compound & space group & case & experimental value & method & remark & result \\
\hline
In$_{4}$Ga$_{3}$As$_{7}$ & R3m, rhombohedral & ordering with R3m symmetry, 14% of pairs unlike & - & SevenNet-l3i5 (machine-learned potential) & - & volume 27.1 Å³/atom \\
Hf2SiN4 & I-42d & +2.4% biaxial strain in the (001) plane & - & PBE & - & calculated band gap 1.63 eV \\
Ga$_{3}$P$_{2}$N & Cmc2$_{1}$, orthorhombic & uniaxially strained by +0.8% along [001] & - & PBEsol & - & volume 16.7 Å³/atom \\
K$_{4}$AgAuP$_{2}$ & C2/m, monoclinic & ordering with C2/m symmetry, 33% of pairs unlike & - & optB88-vdW & - & calculated band gap 1.03 eV \\
Li$_{3}$Cu & Pm-3m, cubic & - & - & PBE & - & calculated band gap 0.00 eV \\
TaNb$_{5}$P$_{6}$ & R32, rhombohedral & 3 GPa & - & PBE & - & calculated band gap 0.00 eV \\
NaYBi$_{6}$ & P4/mmm, tetragonal & - & - & PBE & - & density of states within about 0.2 eV of the Fermi level 0.479 states/eV per atom \\
InGa$_{2}$AlO$_{6}$ & Cm, monoclinic & - & - & LDA & - & hole mass (harmonic mean over directions) 2.956 m_e \\
SnSi4C5 & R3m & - & - & PET-MAD-S 1.6 (machine-learned potential) & without LO-TO splitting & highest zone-center phonon 931 cm-1 \\
Li$_{2}$CuI$_{3}$ & P-3m1, trigonal & - & - & PET-OMat-S (machine-learned potential) & - & lowest optical phonon at the zone centre (negative if imaginary) -28.72 cm⁻¹ \\
A-type Gd$_{2}$O$_{3}$ & - & -3% uniaxial deformation along [11-20], cell otherwise fixed & - & PBEsol & - & hole mass (harmonic mean over directions) 1.044 m_e; largest spin moment on one atom 6.775 μB; energy relative to the unstrained cell 10.68 meV/atom; uniaxial stress, positive in tension -8.020 GPa \\
hcp Cu & - & - & - & MACE-MPA-0 (machine-learned potential) & without LO-TO splitting & highest zone-center phonon 236 cm-1 \\
In$_{3}$GaSe$_{3}$S & P3m1, trigonal & uniaxially strained by +2.4% along [11-20] & - & PBE+D3(BJ) & - & volume 27.5 Å³/atom \\
LaSnAlTiO6 & F-43m & -3.6% uniaxial strain along [001] & - & TPSS & - & hole mass (harmonic mean over directions) 0.528 m_e; energy relative to the unstrained cell 12.92 meV/atom; uniaxial stress, positive in tension -10.09 GPa \\
Hf$_{2}$PbSiO$_{8}$ & I-4m2, tetragonal & - & - & revPBE & - & electron effective mass 0.59 m_e \\
HfGeN$_{2}$ & P4/mmm, tetragonal & - & - & rev-vdW-DF2 & - & density of states within about 0.2 eV of the Fermi level 0.357 states/eV per atom; mean Fermi velocity 7.193 10⁵ m/s \\
Sr$_{2}$TiRuO$_{6}$ & I4/m, tetragonal & - & - & AM05 & - & magnetic moment 0.17 μB/atom \\
diamond (C) & - & - & smallest direct gap 7.12 eV (diamond, single crystal, 133 K, reflectance) & HSE06 & - & calculated smallest direct gap 7.024 eV \\
In6P5Sb & Cm & +1% uniaxial strain along [100], other dimensions held & - & GFN1-xTB (tight binding) & - & energy relative to the unstrained cell 0.741 meV/atom; uniaxial stress, positive in tension 0.857 GPa \\
Mo$_{2}$CoNiP$_{2}$ & P-62m, hexagonal & 3 GPa & - & SevenNet-l3i5 (machine-learned potential) & - & volume 12.2 Å³/atom \\
CoPdCu & P-3m1, trigonal & (0001) plane strained biaxially by -1.5% & - & EAM (force field) & - & energy relative to the unstrained cell 5.236 meV/atom; mean in-plane stress, positive in tension -4.503 GPa \\
hexagonal BN & - & -2.4% uniaxial deformation along [11-20], cell otherwise fixed & - & PBE & - & electron effective mass 0.53 m_e \\
Fe$_{5}$Co & P-3m1, trigonal & (0001) plane strained biaxially by -0.8% & - & PBE & - & magnetic moment 1.49 μB/atom \\
AgCuNiSn & Pmm2 & -1.5% uniaxial strain along [001] & - & PBE & - & density of states within about 0.2 eV of the Fermi level 0.440 states/eV per atom; energy relative to the unstrained cell 0.917 meV/atom; uniaxial stress, positive in tension -1.170 GPa \\
ReMo$_{3}$S$_{4}$Te$_{4}$ & No. 6 & external pressure of 2 GPa & - & SCAN & - & density of states within about 0.4 eV of the Fermi level 0.312 states/eV per atom \\
MgSnGe$_{2}$O$_{7}$ & C2, monoclinic & - & - & MACE-MPA-0 (machine-learned potential) & - & lowest optical phonon at the zone centre (negative if imaginary) 29.43 cm⁻¹ \\
NiAu$_{4}$ & Im-3m, cubic & constrained to the NiHg$_{4}$ lattice & - & WC & - & magnetic moment 0.00 μB/atom \\
ZrTa$_{2}$C$_{3}$ & C2/m, monoclinic & - & - & PBEsol & - & lattice constant a 16.56 Å; lattice constant b 3.190 Å; lattice constant c 5.523 Å; density 11.81 g/cm³; mean distance to the nearest neighbour 2.233 Å; β of the conventional cell 109.4 ° \\
RuRhCo & Imm2, orthorhombic & - & - & PBE & - & volume 12.9 Å³/atom \\
AlZrN$_{2}$ & P-3m1, trigonal & - & - & PET-OMat-S (machine-learned potential) & - & bulk modulus 222 GPa \\
In4Se3S & P3m1 & +1% biaxial strain in the (0001) plane & - & SevenNet-0+D3(BJ) (machine-learned potential) & - & volume 29.3 Å³/atom \\
RbF & Fm-3m, cubic & - & band gap 10.3 eV (NaCl structure) & HSE06@PBE & - & calculated smallest direct gap 8.388 eV \\